crystal & symmetry & theory & longitudinal acoustic velocity (polycrystalline average) [km s⁻¹] & polycrystalline transverse sound velocity [km s⁻¹] & Debye temperature (elastic) [K] \\
\hline
TiNiAl₄ & Amm2 & DFT (PBEsol) & 7.149 & 4.052 & 552.0 \\